Simulation summary

According to optB88-vdW//r²SCAN+rVV10, trichloro(cyclopentadienyl)hafnium adsorbed on a full inhibitor layer of bis(dimethylamino)dimethylsilane (bound by SiMe2(NMe2)2 + H* → SiC4H12N* + C2H7N; 2.1 per nm²), less one molecule per cell, on a-SiO2 with an OH site density of 4.1 sites/nm² (1.45 nm² of surface per supercell) (remark: not checked against measurements; one patch of a glass that a learned potential made; the reference layer relaxed to a lower form; the slab has a lower form) has a molecular adsorption energy (negative if bound) of -0.94 eV.